DFT results

crystal  space group  system  method  remark  transition level above valence band (+5/+2) [eV]
hexagonal La2O3  P-3m1  N on O's site next to interstitial H  r²SCAN  N_O–H_i(+5) may not be converged; the host may rearrange around N_O–H_i(+2)  0.73